Computed values

Calculations on ordered InP₀.₅Sb₀.₅ (C2/m) with HSE12s yield a calculated E_gap of 0.00 eV.
With PET-OMAD-S (machine-learned potential), we obtain for CuSnBi intermetallic (F4̄3m) an elastic stiffness c11 of 104.5 GPa, an elastic stiffness c12 of 50.47 GPa and an elastic stiffness c44 of -0.84 GPa.
With LDA, we obtain for Ti₂NiPt intermetallic (P4mm) an electronic density of states near the Fermi level (within about 0.2 eV) of 1.112 states/eV per atom and a Fermi velocity averaged over the Fermi surface of 2.538 10⁵ m/s.
With PET-OMat-S (machine-learned potential), we obtain for Ti3N2 (R-3m) (on the lattice of Hf3N2) a lowest optical phonon frequency at Γ (imaginary shown as negative) of 116.2 1/cm.
Calculations on dialuminum trisulfide (C2/m) ((001) biaxial strain, ε = -3%) with DD-RSH-CAM yield a calculated lowest direct band-gap energy E_dir of 4.217 eV. Experiment gives unstrained Al2S3 (α, P61) a band gap of 4.1 eV (300 K).
With PBEsol+DMFT, we obtain for NiCN2 (R-3m) (-4.5% biaxial strain in the (0001) plane) a maximum long-time d-shell magnetic moment in the paramagnetic phase of 1.746 Bohr magnetons and a highest instantaneous on-site magnetic moment of the d electrons of 1.820 Bohr magnetons.
With mBEEF, we obtain for AlIn₃Si₂S₂ (C2) an atomic volume of 25.9 Å³/atom.
With r2SCAN, we obtain for PtNi₂Ge₄ (platinum nickel germanide) (R3̄m) an a-axis lattice constant of 3.818 Å, a unit cell dimension c of 25.40 Å, a ρ_calc of 9.371 g/cc and a mean nearest-neighbor separation of 2.444 Å.